Within HSE06 ΔSCF on r²SCAN geometries, a nearest-neighbor Sn_Ga–Zn_Ga pair in monoclinic Ga2O3 (charge 0, on the Ga site with 6 O at 1.94 to 2.07 Å, atom: Sn with 6 O at 1.99 to 2.12 Å, part of the defect) (remark: such values missed their lab check, which had only other elements) is found to have a Sn 3d core-level shift with respect to Sn_Ga in the +1 charge state of -0.50 eV.